Simulation summary

With r2SCAN + Landauer transport, we obtain for Co at the Σ19 (331)[1-10] symmetric tilt grain boundary in fcc Cu (substituting for Cu, 3.59 solute atoms per nm²) (remark: this method missed its lab check on pure metals' clean boundaries; the solute hardly binds there; the solute's site lies off the boundary plane; what a magnetic solute adds depends strongly on the functional; may not be converged) a specific resistance for spin-up electrons of 0.514 fΩ m² and an AR_↓ of 0.976 fΩ m². With r2SCAN + Landauer transport, we obtain for Co solute at the fcc Rh Σ3 (111)[1-10] STGB (coherent twin) (dopant on Rh site, 1.33 dopant atoms/nm²) (remark: this method missed its lab check on pure metals' clean boundaries; what a magnetic solute adds depends strongly on the functional; may not be converged) a specific resistance for spin-up electrons of 0.282 fΩ m² and an AR_↓ of 0.228 fΩ m².